First-principles data

WMoO6 (space group Amm2), +3% uniaxial strain along [010], other dimensions held
functional: r²SCAN
remark: doubtful
hole conductivity effective mass (directional harmonic mean): 1.684 m0